First-principles data

Calculations on one triplet O2 molecule in Zr2Al2O7 with an amorphous structure (site of lowest insertion energy in one supercell, nearest atom of the unperturbed glass 2.56 Å from its center, tightest contact O–Al 2.24 Å, thermal motion neglected) with r²SCAN+rVV10 (remark: a learned potential made the glass; the search can miss sites where the gas takes an electron or reacts) yield a net Bader charge on the molecule of -0.23 e, a fraction of the gas-phase spin moment remaining localized on the molecule of 0.89, a molecular bond length d of 1.233 angstrom, a maximum atomic displacement of the glass of 0.13 angstrom and a distortion energy of the glass matrix of 0.19 eV.
With r²SCAN+rVV10, we obtain for one NH3 molecule in amorphous GeSe2 (at one cell's lowest site, centred 2.62 Å from the nearest atom of the undisturbed glass, closest contact N to Ge 2.25 Å, at rest) (remark: a learned potential made the glass) a net Bader charge on the molecule of 0.07 e, an internuclear distance of the longest bond in the molecule of 1.030 angstrom, a maximum atomic displacement of the glass of 0.54 angstrom and a distortion energy of the glass matrix of 0.57 eV.